First-principles data

| formula | symmetry | system | theory | remark | result | lab value |
|---|---|---|---|---|---|---|
| 9R-BaGeO3 | - | - | DFT (LDA) | - | hole conductivity effective mass (directional harmonic mean) 1.623 m_0 | - |
| Ga3Ta | I4/mmm | - | DFT-PBEsol | - | density of states within about 0.2 eV of the Fermi energy 0.194 states/eV per atom; average vF 3.753 10⁵ m/s; polarization-averaged intraband plasma energy 2.625 eV; in-plane Drude plasma frequency 2.628 eV; bare c-axis plasma frequency ωp,c 2.618 eV; ⟨ρλ⟩ (orientational average) 37.45 10⁻¹⁶ Ω m² | - |
| PbSi3C2Ge2 | Cmm2 | uniaxial strain ∥ [001]: -2% | DFT-r2SCAN | - | density of states within about 0.2 eV of the Fermi energy 0.254 states/eV per atom; E_strained − E_unstrained 2.558 meV/atom; longitudinal stress in uniaxial tension (+) or compression (−) -2.506 GPa | - |
| AlBN2 | R3m | uniaxial strain ∥ [0001]: +1% | SCAN | doubtful | hole conductivity effective mass (directional harmonic mean) 0.677 m_0 | - |
| GaAlN2 | P3m1 | - | DFT-PBE | without LO-TO splitting | highest-frequency Γ mode without LO–TO splitting 685 1/cm | - |
| Sc2O3 | C2/m | pressure: 4 GPa | DFT-r2SCAN | - | D_calc 3.868 g/cm3; average nearest-neighbor distance ⟨dNN⟩ 2.026 angstrom; shortest interatomic distance involving Sc 1.994 angstrom | Sc2O3 (cubic, Ia-3) at ambient pressure: density 3860 kg/m³ |
| ZnMg3O4 | P3m1 | (11-20) in-plane biaxial strain of +3% | PET-OMAD-S (machine-learned potential) | - | average volume per atom 12 A^3/atom | - |
| TaLa3O7 | Cmmm | (001) in-plane biaxial strain of +0.5% | DFT-PBE | doubtful | hole conductivity effective mass (directional harmonic mean) 1.492 m_0 | - |
| Pd5Fe3 | Pm | - | DFT-PBEsol | - | average volume per atom 14 A^3/atom | - |
| LaOs4Bi12 | Im-3 | - | DFT-PBE | - | average volume per atom 28 A^3/atom | - |
| Cu2C | Pnnm | - | PBEsol+D3(BJ) | - | density of states within about 0.2 eV of the Fermi energy 0.476 states/eV per atom | - |
| Sn2SSe | Amm2 | - | DFT (LDA) | - | average volume per atom 24 A^3/atom | - |
| FeMnSb | P-62m | with the lattice vectors of MnFeAs | AM05 | - | density of states within about 0.2 eV of the Fermi energy 0.813 states/eV per atom; electron spin polarization in an energy window around EF -78.49 %; largest atomic spin magnetic moment 2.737 Bohr magnetons | - |
| Ge2ZrTiO6 | Amm2 | - | MACE-MPA-0 (machine-learned potential) | without LO-TO splitting | highest-frequency Γ mode without LO–TO splitting 879 1/cm | - |
| Zn3CdS2Se2 | Cmm2 | - | DFT-PBEsol | - | hole conductivity effective mass (directional harmonic mean) 0.274 m_0 | - |
| bcc Mo | - | - | DFT-PBEsol | - | density of states within about 0.2 eV of the Fermi energy 0.615 states/eV per atom; average vF 8.057 10⁵ m/s; G_VRH 126.4 GPa; modulus of elasticity (Hill average) 329.8 GPa; C11 496.5 GPa; C12 173.5 GPa | shear modulus 125 GPa (bcc, polycrystal), Young's modulus 324 GPa (bcc, 298 K), C11 450 GPa (bcc), C12 176 GPa (bcc, single crystal, 298 K) |